Simulation summary

crystal, space group, theory, result
rhombohedral LiS2Sc, No. 166, GGA-PBEsol, calculated band-gap energy 1.33 eV
TiAlN2, P4/nmm, GGA-PBEsol, crystal density 4.820 g/cm³; nearest-neighbor distance averaged over all atoms 2.029 Å; a-axis length 2.910 Å; c lattice constant 8.371 Å; mean bond length between the Ti site and its 6 nearest neighbours 2.096 Å